At the DFT-r2SCAN level, an O atom (neighbours Ga at 1.78 Å (which has 4 O), Zn at 1.98 Å (4 O), In at 2.08 Å (6 O); 3.25 Å from the defect) at an O vacancy holding one H (charge -1; as H on metal; the missing O was bonded to 2 Ga and 2 Zn; nearest metals Zn at 1.3 Å, Zn at 1.6 Å, Ga at 2.3 Å, In at 2.8 Å and Ga at 3.2 Å) in amorphous InGaZnO4 (cooled at 3 K/ps) (remark: not checked against measurements; a learned potential made the glass; it may ionize in a larger cell; metals trap two of the electrons, and in HSE06 such forms are almost never as stable as charge +1; without the cell's charged background, about 0.2 eV higher per unit of positive charge; with the core hole its sign may differ) shows an initial-state ΔBE(O 1s) vs. the O mean in the defect-free film of -0.51 eV and an initial-state contribution to the O 1s binding energy shift, referenced to the same atom with no defect present of -0.79 eV.